BaCsInTe3 (Cmcm), compare: mixture
functional: LDA against the same mixture
LDA energy relative to the mixture of competing phases: 50 meV atom⁻¹

Cu2La2O6Sr (I4/mmm)
functional: DFT (r2SCAN)
calculated Eg (direct): 1.06 eV

α-thorium disilicide
functional: r2SCAN+rVV10
net magnetic moment μ: 0.00 μB per atom

Na8O10P2 (C2)
functional: DFT-PBEsol
net magnetic moment μ: 0.00 μB per atom

Si: the Si(001) surface with 1 B and 4 Cl added, structure 3de7f1
functional: DFT (r2SCAN)
relative energy (starting structure = 0): -0.04 eV

three-coordinated O vacancy next to the Sr dopant in HfO2 (Δμ(O) = −2 eV)
functional: VASP (HSE06 single points, Freysoldt)
effective correlation energy U_eff: 0.981 eV
binding energy (BE): 1.96 eV

Ca5Pt3 (I4/mcm), interstitial H
functional: DFT (r2SCAN)
single-atom hydrogen binding energy in the host: 0.60 eV
V(host + one H atom) − V(host): -3.3 Å3
H-induced change in net cell magnetic moment (one atom added): 0.00 Bohr magnetons

KLu2AgS4 (R3m)
functional: DFT (r2SCAN)
volume: 23.6 Å³ per atom